formula, space group, method, remark, highest zone-center phonon [cm-1]
monoclinic S2 Sn1 Sr1, "P21/m, no. 11", DFT-PBEsol, without LO-TO splitting, 239
tetragonal Ga1 Mg4 Sn5, "P4/mmm, no. 123", DFT-PBEsol, without LO-TO splitting, 201
rhombohedral Ga1 Ni1 Rh2 Sc4, "R-3m, no. 166", DFT-PBEsol, without LO-TO splitting, 257
orthorhombic Co1 Ni2 Si5 V1, "Imm2, no. 44", PET-OMat-S (machine-learned potential), without LO-TO splitting, 376
VCo4Al5, P4/mmm, DFT-PBEsol, without LO-TO splitting, 417
hexagonal Al1 Ni3 Ta2, "P63/mmc, no. 194", MACE-MPA-0 (machine-learned potential), without LO-TO splitting, 403
rhombohedral Mo3 Ta4, "R-3m, no. 166", DFT-PBEsol, without LO-TO splitting, 231
triclinic Cs1 S1 Se2 V1, "P-1, no. 2", DFT-PBEsol, without LO-TO splitting, 467
orthorhombic Ba1 In5 Rh2, "Immm, no. 71", DFT-PBEsol, without LO-TO splitting, 241
tetragonal Fe3 Mn2 Ni3 Pt2, "P4mm, no. 99", MACE-MPA-0 (machine-learned potential), not the ground state; without LO-TO splitting, 240
hexagonal Nb1 Ni3, "P63/mmc, no. 194", PET-OMat-S (machine-learned potential), without LO-TO splitting, 262
rhombohedral Al5 Cu1 Ni2, "R3m, no. 160", EAM (force field), doubtful: it relaxed to a cell whose proportions differ from the given one's by over 8%; without LO-TO splitting, 299
monoclinic Ag2 Cr2 S6 Si1, "C2/m, no. 12", PET-OMat-S (machine-learned potential), not the ground state; without LO-TO splitting, 418
La2FeCoCGe2, Cm, DFT-PBEsol, without LO-TO splitting, 855
hexagonal Ba1 P1 Pd1, "P63/mmc, no. 194", DFT-PBEsol, without LO-TO splitting, 283
tetragonal Ir5 Ta1 W4, "P4/mmm, no. 123", DFT-PBEsol, without LO-TO splitting, 200